First-principles data

| Compound | Symmetry | Case | Theory | Density [g/cm³] | Average nearest-neighbor distance [Å] |
|---|---|---|---|---|---|
| Fe2Sn | P-3m1 | spins alternating (11-20) planes | PBEsol | 9.376 | 2.526 |